GeSi4C4Sn (I-4) | mBEEF | electron effective mass: 0.29 m_e
KBr2Cl (R-3m) | HSE06 | density: 2.078 g/cm³ | mean distance to the nearest neighbour: 2.658 Å | lattice constant a: 5.369 Å | lattice constant c: 22.51 Å | mean distance from Br to its nearest neighbour: 2.419 Å | mean distance from Cl to its nearest neighbour: 2.419 Å
B20 NiSi, -2% (001) biaxial strain | r2SCAN | density: 6.537 g/cm³ | mean distance to the nearest neighbour: 2.333 Å | shortest distance from Si to its first shell of neighbours: 2.333 Å | longest distance from Si to its first shell of neighbours: 2.441 Å | strain normal to the (001) plane: 3.146 % [experiment: unstrained NiSi (Pnma): density = 5.92 g/cm³]
CdZn4Te5 (R3m) | PBEsol (remark: without LO-TO splitting) | highest zone-center phonon: 196 cm-1
GePtS2Se2 (Imm2) | evGW@r²SCAN | computed smallest direct gap: 1.282 eV
RbCd4P2As (R-3m), +0.5% biaxial strain in the (0001) plane | MACE-MPA-0 (machine-learned potential) (remark: without LO-TO splitting) | highest zone-center phonon: 242 cm-1
Sr2AlNbO6 (Fm-3m), under uniaxial strain of +1.6% in the [110] direction | r²SCAN+D3(BJ)-ATM | energy relative to the unstrained cell: 2.752 meV/atom | uniaxial stress, positive in tension: 4.666 GPa
YRu2GeSi (I4mm), +3% (001) biaxial strain | r²SCAN+SOC (remark: doubtful: the average over energy may be far from the value at the Fermi level itself, and can even change the other way) | density of states within about 0.2 eV of the Fermi level: 0.429 states/eV per atom
HfMoSi4C6 (Pmm2) | r2SCAN | volume: 11.6 Å³/atom
Re7Os (P-6m2) | LDA | volume: 14.1 Å³/atom
Pb3C2Ge (Imm2) | r2SCAN | density: 8.790 g/cm³ | mean distance to the nearest neighbour: 2.384 Å | lattice constant a: 3.917 Å | lattice constant b: 12.03 Å | lattice constant c: 5.758 Å | mean distance from the Pb site to its first shell of neighbours: 2.343 Å
Cs2SrZn2S4 (C2/m) | r2SCAN (remark: doubtful) | hole mass (harmonic mean over directions): 0.969 m_e
ZnCd2 (Fm-3m) | PBEsol | volume: 20.8 Å³/atom
NbAu4 (I4/m) | WC | density of states within about 0.2 eV of the Fermi level: 0.921 states/eV per atom
LuScCu2O2S2 (P4mm) | B1WC | computed smallest direct gap: 2.504 eV
SiGe (Fmmm), -0.5% biaxial strain in the (001) plane | AM05 | energy relative to the unstrained cell: 0.500 meV/atom | mean in-plane stress, positive in tension: -0.707 GPa